{"formula": "TiZrPb2O6", "sg": "P4mm", "case": "67% unlike-species pairs, P4mm ordering", "xc": "PBEsol+U", "remark": "doubtful: it includes the strain energy of another functional's geometry", "energy relative to the I4mm order [meV/atom]": -13.28}
{"formula": "In2Sc2YN5", "sg": "I4/mmm", "xc": "r2SCAN+rVV10", "remark": "doubtful: it includes the strain energy of another functional's geometry", "energy relative to the I4mm order [meV/atom]": -7.980}
{"formula": "SrYCoO4", "sg": "Cmmm", "case": "Amm2 order with 67% unlike pairs", "xc": "PW91", "remark": "doubtful: it includes the strain energy of another functional's geometry", "energy relative to the I4mm order [meV/atom]": 17.06}
{"formula": "Cu2TiHfGe2", "sg": "Cmmm", "xc": "r2SCAN", "remark": "doubtful: it includes the strain energy of another functional's geometry", "energy relative to the I4mm order [meV/atom]": 0.903}